Simulation summary

Q: What does r²SCAN+rVV10 give for a surface As atom (bonded to 2 Ga and In, and to Mo of the adsorbate; 0.4 Å below the adsorbate-free surface's top heavy atom) beside intact adsorbed MoO2Cl2 on bare In0.5Ga0.5As(110) (coverage 0.69 per nm²) (remark: the alloy is an ordered stand-in)?
A: The minimum As–Ga bond length is 2.48 Å, the longest As–Ga bond length is 2.51 Å, the r(As-In) is 2.65 Å and the length of the As-Mo bond to the adsorbed species is 2.72 Å.

Q: What does r²SCAN+rVV10 give for a surface As atom (bonded to 3 Ga, and to Si of the adsorbate; 0.3 Å below the adsorbate-free surface's top heavy atom) beside the adsorbed product of the step SiH3(NiPr2) → SiH3* + NiPr2* on pristine GaAs (110) facet (adsorbed at an areal density of 0.74/nm²) (remark: the product may have lower forms)?
A: The minimum As–Ga bond length is 2.43 Å, the longest As–Ga bond length is 2.62 Å and the length of the As-Si bond to the adsorbed species is 2.35 Å.